Computed values

With PBEsol, we obtain for BiLiSe₂ (R3̄m, #166) a hole eff. mass (directional harmonic avg.) of 0.758 m_e, a Hill shear modulus of 24.90 GPa, an isotropic Young's modulus in the Voigt–Reuss–Hill (VRH) scheme of 62.35 GPa, an elastic stiffness c11 of 83.90 GPa and an elastic stiffness c12 of 27.05 GPa.